Mg5SSe4 (I4/mmm)
functional: r²SCAN
volume: 19.9 Å³/atom

tetragonal ordered SrS$_{0.2}$Se$_{0.8}$ (No. 139)
functional: MACE-MPA-0 (machine-learned potential)
volume: 30.6 Å³/atom

tetragonal cesium tetrachlorozincate (No. 139)
functional: BEEF-vdW
volume: 33.4 Å³/atom

cubic B3 In1 N4 (No. 215)
functional: PET-OMat-S (machine-learned potential)
volume: 8.2 Å³/atom